Simulation summary

PF3(a) → PF2(a) + F(a) on the Si-terminated (110) face of Mo5Si3
functional: rev-vdW-DF2
P-F bond length in the transition state (breaking bond): 1.93 angstrom
absolute value of the transition-state imaginary frequency, frozen slab: 220 cm⁻¹
Q_ads^TS (Bader, net): -0.60 e
ZPE difference between transition state and initial state: -0.03 eV